Calculated properties

At the r2SCAN level, O_As substitutional defect in the As core of a pure-edge Lomer dislocation in GaAs in F-43m, #216 (Burgers vector 1/2⟨110⟩, line along ⟨110⟩, glide plane (001), core structure: 5/7 ring, one defect per 16.0 Å of line) (remark: not checked against measurements; the crystal between the cell's cores is strongly sheared) shows an ε(+1/-1) − E$_{VBM}$ in the bulk of 0.72 eV.
According to r2SCAN, Fe on Si's site at the C core of the 90° Shockley partial in SiC in F-43m (Burgers vector 1/6⟨112⟩, line along ⟨110⟩, glide plane (111), core structure: glide set, with the double-period reconstruction, one defect per 12.3 Å of line) (remark: not checked against measurements) has a core-site defect level (0/-1) above bulk E$_{v}$ of 1.39 eV, an ε(+1/0) − E$_{VBM}$ in the bulk of 0.65 eV and an ε(0/-1) − E$_{VBM}$ in the bulk of 0.93 eV.
At the HSE06 on r2SCAN geometries level, Bi substituting for P at the In core of a 90° Shockley partial in InP in F-43m, #216 (Burgers vector 1/6⟨112⟩, line along ⟨110⟩, glide plane (111), core structure: glide set, with the double-period reconstruction, one defect per 16.7 Å of line) (remark: not checked against measurements; includes the potential of a charged line, which depends on the cell) shows a core-site defect level (+2/0) above bulk E$_{v}$ of 0.99 eV.
According to r2SCAN, interstitial sodium at the 30° Shockley partial with an zinc core in ZnTe in F-43m, #216 (Burgers vector 1/6⟨112⟩, line along ⟨110⟩, glide plane (111), core structure: glide set, unreconstructed, one defect per 17.3 Å of line) (remark: not checked against measurements; includes the potential of a charged line, which depends on the cell) has a core-site defect level (+1/-1) above bulk E$_{v}$ of 0.67 eV.
According to HSE06 on r2SCAN geometries, As substituting for Se at the Se core of a 30° Shockley partial in ZnSe in F-43m, #216 (Burgers vector 1/6⟨112⟩, line along ⟨110⟩, glide plane (111), lowest core structure found, one defect per 16.0 Å of line) (remark: not checked against measurements; includes the potential of a charged line, which depends on the cell) has a core-site defect level (+1/-1) above bulk E$_{v}$ of 1.92 eV.
According to r2SCAN, O_P substitutional defect in the P core of a pure-edge Lomer dislocation in GaP in F-43m, #216 (Burgers vector 1/2⟨110⟩, line along ⟨110⟩, glide plane (001), core structure: 5/7 ring, one defect per 15.4 Å of line) (remark: not checked against measurements; includes the potential of a charged line, which depends on the cell; the crystal between the cell's cores is strongly sheared) has a core-site defect level (+1/-1) above bulk E$_{v}$ of 0.75 eV.
According to HSE06 on r2SCAN geometries, V_Ga at the Ga core of the 30° Shockley partial dislocation in GaSb in F-43m, #216 (Burgers vector 1/6⟨112⟩, line along ⟨110⟩, glide plane (111), core structure: glide set, with its core atoms paired along the line, one defect per 17.3 Å of line) (remark: not checked against measurements; includes the potential of a charged line, which depends on the cell; an electronic state is unsure) has a core-site defect level (0/-1) above bulk E$_{v}$ of 0.26 eV.